monoclinic Ga2O3, Li–H defect pair (Li(Ga)–H(i)), charge +1, at a 4-fold site of Ga, Cs symmetry, atom: the defect's H, with 1 O as neighbours
functional: r²SCAN
remark: further local modes may be missing
largest principal self-force constant with all other atoms frozen: 46.7 eV/Å²
middle eigenvalue of the on-site force-constant matrix with all other atoms held fixed: 2.66 eV/Å²
minimum principal value of the onsite force-constant tensor Φ_ii (all other atoms clamped): 1.74 eV/Å²
harmonic zero-point energy difference (H minus D): 89 meV

rutile SnO2, vacancy–H defect pair (V(O)–H(i)), charge +1, C2v symmetry, atom: the defect's H, with 3 Sn and 1 O as neighbours
functional: r²SCAN
remark: the H fills the vacancy
largest principal self-force constant with all other atoms frozen: 4.11 eV/Å²
middle eigenvalue of the on-site force-constant matrix with all other atoms held fixed: 2.49 eV/Å²
minimum principal value of the onsite force-constant tensor Φ_ii (all other atoms clamped): 2.28 eV/Å²
harmonic zero-point energy difference (H minus D): 48 meV